DFT results

| Compound | Symmetry | System | Method | Volume [Å³/atom] |
|---|---|---|---|---|
| trigonal CSi3 | P-3m1, #164 | - | DFT (PBE) | 14.8 |
| cubic Sr3AsBi | Pm-3m, #221 | at 4.5 gigapascals | r2SCAN+SOC | 35.7 |
| hexagonal Ta2Al3C4 | P63/mmc, #194 | -1% (11-20) biaxial strain | MACE-MPA-0 (machine-learned potential) | 11.1 |
| trigonal Ti2W2AlC3 | P3m1, #156 | +2% strain applied along the [0001] axis | DFT (PBE) | 12.2 |